Q: What does PBEsol give for a perovskite cell of 8 SrTiO3 units with 4 of its strontium atoms replaced by barium (one quasi-random cell, (111) film clamped to the lattice of SrRuO3, space group Cc, pseudocubic axes a ≤ b ≤ c, single domain at 0 K and fixed strain) (remark: the same calculation in r2SCAN+rVV10 missed its lab check; for one orientation of the dopants; seems to include a switch that may be irreversible; the cell is polar, so this may be a frozen ferroelectric's response; r2SCAN+rVV10 missed a lab check of how strain shifts anatase's soft mode; omits the quantum motion that keeps real SrTiO3 non-polar)?
A: The field-induced polarization perpendicular to the film at 1 MV/cm, for the softer field polarity is 58.68 μC/cm² and the ESD (1 MV/cm, field normal to film, softer sense) is 2.58 J/cm³.